Calculated properties

With DFT-HSE06, we obtain for Ca on Hf's site next to Zr on Hf's site in monoclinic HfO2 in P21/c (charge -1, spin 1/2, about C1 symmetry, nucleus: Hf with 7 O at 2.04 to 2.24 Å, 3.2 Å from the atom with the most spin) (remark: this charge is never the stable one; the isotropic part lacks core polarization) a ¹⁷⁷Hf isotropic hyperfine parameter a<sub>iso</sub> of -5.66 MHz and a ¹⁷⁷Hf anisotropic hyperfine parameter b (A∥ = a + 2b) of -0.22 MHz.
Calculations on a C atom (bonded to 3 H and C; one of 2 alike) of intact adsorbed AlMe2(OiPr) on Cu(111) (clean surface) (surface coverage 0.67 nm⁻²) with r2SCAN+rVV10 yield a minimum C–H bond length of 1.09 Å, a longest C-H bond distance of 1.10 Å, a C-C bond distance of 1.51 Å and a perpendicular height above the outermost heavy atom of the adsorbate-free substrate of 3.2 Å.
With RPBE on rescaled r2SCAN geometries, we obtain for S trapped at a vacancy of Ta in TaN in P-6m2 (S next to 2 N) (remark: not checked against measurements; the small cell strains the interstitial, raising its energy) an E<sub>b</sub> of interstitial S to the vacancy (no ZPE, E<sub>b</sub> > 0 for attraction) of 3.62 eV and an energy released when the vacancy captures an interstitial S atom (positive if exothermic, with r²SCAN zero-point correction) of 3.67 eV.
Calculations on a regular Si-O bond near the interface of HfO2/nitrided SiO2 on Si(001) (1.4 Å into the amorphous SiO2 from interface 2, the first interface of SiO2 with HfO2, total charge 0, reaction: Si-O + H2O → Si-OH + H-O) with r2SCAN+rVV10 (remark: one path at one site in one model; not checked against measurements) yield a reverse activation energy of 0.40 eV.
With r2SCAN on r2SCAN+rVV10 geometries, we obtain for a C atom (bonded to F and 2 C, and to Al of the surface) of intact adsorbed hexafluorobutadiene on clean (10-10)-oriented AlN surface (surface coverage 1.08 nm⁻²) (remark: at best metastable, as a reacted form is lower) a ground-state Bader charge of C of 0.16 e, a Bader atomic charge q(C) in the core-hole final state, hole charge counted of -0.55 e and a change in adsorbate Bader electron population from the ground state to the core-hole state (overestimates electron transfer) of 0.29.
Calculations on an O atom (bonded to 2 Ga and 1 Zn; to 2 Ga and 2 Zn without the defect; 2.78 Å from the defect) at an O vacancy (charge 0; the missing O was bonded to 1 Ga and 2 Zn; nearest metals Zn at 1.4 Å, Ga at 1.7 Å, Zn at 1.9 Å, Ga at 3.1 Å and Ga at 3.4 Å) in amorphous GaZnO_x (Ga/Zn = 1/1) with DFT-r2SCAN (remark: not checked against measurements; a learned potential made the glass; with the core hole its sign may differ) yield a ΔE<sub>B</sub>(O 1s, initial state) with respect to the pristine-film O average of -0.14 eV and an O 1s binding energy shift in the initial-state approximation, relative to the same atom without the defect of -0.24 eV.
Calculations on a pair made of Ti at the Hf position and N at the O position (TiHf–NO) in ordered Hf<sub>0.5</sub>Zr<sub>0.5</sub>O<sub>2</sub> in No. 7 (C1-symmetry defect of charge +1 at a 3-fold coordinated oxygen site, polar orthorhombic structure with alternating (001) layers of hafnium and zirconium) with PBEsol at r2SCAN's lattice yield a length of the defect's N-O bond of 1.481 Å.
With TASK on r2SCAN+rVV10 geometries, we obtain for Br-doped 2H-MoTe<sub>2</sub> (P63/mmc) with 1.56% of Te sites substituted (4.1×10²⁰ cm⁻³) (bulk layered crystal, periodic neutral dopants, undoped r2SCAN+rVV10 lattice, site symmetry 3m, no SOC) (remark: the same calculation in HSE06 missed its lab check; another form is close in energy, and other methods may prefer it) a band-filling shift of the absorption edge for as many electrons in the rigid bands of the dopant-free host of 0.059 eV, an optical mass for the same number of electrons added to the frozen bands of the undoped host of 0.713 m_0 and a bare plasma frequency ω<sub>p</sub> of the pristine host under rigid-band n-type doping to the same carrier density of 0.885 eV.
With DFT (LDA), we obtain for HfO<sub>2</sub> (polar orthorhombic Pca2₁) doped with Gd on 12.5% of the cation sublattice and charge-balanced by vacancies on 3.12% of O sites (in-plane lattice fixed to the polar phase's (001) plane at +2% biaxial strain, most stable orientation of this phase, one Hf<sub>28</sub>Gd<sub>4</sub>O<sub>62</sub> special quasirandom structure) (remark: not checked against measurements) a relative energy with respect to the ferroelectric Pca2_1 film of -16.4 meV per formula unit.
With HSE06 on r2SCAN geometries, we obtain for an O atom (bonded to 4 In at 2.13 to 2.35 Å) in amorphous In-Ga-Zn oxide (In:Ga:Zn = 10:1:1) (defect-free, quenched sample 5) (remark: such values missed their lab check; a learned potential made the glass; the sign means little, as η is near 1) a ¹⁷O C_Q of -3.28 MHz.
With r2SCAN+rVV10, we obtain for the reaction Si(SiH3)4(g) → Si(SiH3)3* + SiH3* (dissociative adsorption; the two halves go to facing atoms of two dimer rows) at whichever two nearby dimer atoms give the lowest path (bare Si and bare Si) on clean Si(001)-(2×1) (2.36 nm² surface cell) (remark: not checked against measurements; other bonds change too) a reaction energy ΔE, separated reactants → product of -4.44 eV.
Calculations on Sc at the Zr position (ScZr) in monoclinic zirconia (overall spin moment 1 μB when the defect charge is 0, 0 μB when it is -1) with DFT-r2SCAN (remark: the same atoms are lower as another defect; depends on the cell's size; such energies were too low in their lab check) yield a vertical PL energy, conduction band electron captured by the defect at q = 0 of 3.75 eV.